Calculated properties

| Formula | Case | Functional | Remark | Height h of S above the top atoms of the bare surface [Å] | off-centre displacement of the sulfur atom [Å] | S–Ru NN distance [Å] | S–Al NN distance [Å] | AIM atomic charge q_S [e] | Largest atomic displacement in the host lattice [Å] |
|---|---|---|---|---|---|---|---|---|---|
| Al/Ru-terminated RuAl(110) slab with S substituted for one of its top-layer Ru atoms | sulfur relaxes away from the ideal site | rev-vdW-DF2 | metastable, as the impurity lies lower away from the site | 1.33 | 1.91 | 2.30 | 2.41 | -1.07 | 0.25 |